## LaBiAl2O6 (space group I-42m), under uniaxial strain of +1.5% in the [100] direction
r2SCAN results
remark: doubtful
hole effective mass (harmonic mean over directions): 1.404 m₀

## BaSr2MgSn2O8 (space group P-3m1)
PW91 results
remark: doubtful
hole effective mass (harmonic mean over directions): 1.871 m₀